First-principles data

[DFT-r2SCAN] TiPtAu, (001) film, about 8 Å thick (on the ordered crystal's own axes), with Cu for the outermost Au: work function = 4.77 eV
[DFT-r2SCAN] ZnCa(11-20) [R-3m, rhombohedral], t_film = 8.7 Å: work function = 3.24 eV
[DFT-HSE06] Ru2HoSi2(1 0 0) [I4/mmm, tetragonal], t_film = 4.1 Å: work function = 4.31 eV
[DFT-r2SCAN] Mo4WNb(0 1 0) [Cmm2, orthorhombic], t_film = 8.9 Å: work function = 4.60 eV
[vdW-DF-cx] TaTiSi2, (11-20) film, about 7 Å thick ({110} on the underlying cubic axes), with Al for the outermost Si: work function = 3.79 eV
[DFT-PBEsol] CoLa3(1 0 0) [Pnma, orthorhombic], t_film = 10.4 Å: work function = 3.09 eV
[DFT-r2SCAN] AlY8(1 1 0) [I4/mmm, tetragonal], t_film = 14.8 Å: work function = 3.05 eV
[DFT-r2SCAN] AuPt2Ca3(1 0 0) [Cmmm, orthorhombic], t_film = 9.8 Å: work function = 2.74 eV
[DFT (LDA)] AuAsO3 [C2/m], (100) surface, 7.3 Å film: work function = 5.95 eV
[MVS] SnRh5(0 1 0) [C2/m, monoclinic], t_film = 5.8 Å: work function = 4.85 eV
[DFT-r2SCAN] CuAu5(1 1 0) [P4/mmm, tetragonal], t_film = 6.1 Å: work function = 5.06 eV
[DFT-r2SCAN] Cd2Sr(1 1 0) [Imma, orthorhombic], t_film = 8.5 Å: work function = 3.04 eV